Task: estimate the r2SCAN0 result for Co₂GeS₄ [I4̄2m].
Answer: calculated lowest direct bandgap 4.287 eV and maximum atom-resolved spin moment 2.559 μ_B

Q: What does DFT (PBEsol) give for MgHg₅S₂Te₄ [P3m1]?
A: The ΔE_f is -0.24 eV atom⁻¹.

Q: What does DFT (LDA) give for Ca2MgNi2 [Immm]?
A: The average volume per atom is 19.6 A^3/atom.

Q: What does DFT (r2SCAN) give for ScSi₂NbO₈ [I4̄m2]?
A: The elastic tensor component C13 is 155.9 GPa, the elastic tensor component C33 is 492.1 GPa, the elastic tensor component C44 is 113.5 GPa, the polycrystalline Poisson's ratio ν (Hill average) is 0.290, the longitudinal sound velocity v_l (polycrystalline) is 9.467 km s⁻¹ and the polycrystalline transverse sound velocity is 5.149 km s⁻¹.

Task: estimate the rev-vdW-DF2 result for Y₃C [Immm].
Answer: ΔE_f -0.21 eV atom⁻¹

Task: estimate the DFT (PBEsol) result for Na3TeF [Pm-3m] (+2.4% uniaxial strain along [111]) (remark: without LO-TO splitting).
Answer: ω_max(Γ) 230 1/cm

Task: estimate the hybrid DFT (HSE06) result for Li₂TlI₃ [P4̄m2] (under 3 GPa).
Answer: calculated lowest direct bandgap 4.103 eV

Task: estimate the DFT (r2SCAN) result for ZrNbCN [P4/mmm].
Answer: (ρλ)_ab 7.758 10⁻¹⁶ Ω m² and (ρλ)_c 7.396 10⁻¹⁶ Ω m²

Task: estimate the HSE06+BSE result for CaHfGeO₅ [C2/c] (+3% isotropic strain within the (001) plane).
Answer: index of refraction n at a wavelength of 589 nm accounting for electron-hole attraction 1.977

Q: What does MACE-MPA-0 (machine-learned potential) give for Hf2RhCu3 [P4mm] (remark: without LO-TO splitting)?
A: The ω_max(Γ) is 181 1/cm.

Q: What does hybrid DFT (HSE06) give for Ba₃NiO₄ [R3̄c] (uniaxially strained by +2.4% along [112̄0])?
A: The lowest zone-center optical phonon frequency (negative if imaginary) is -1075 1/cm.

Q: What does PET-OMat-S (machine-learned potential) give for ScNiMg [P-62m]?
A: The bulk modulus B_0 is 78 GPa.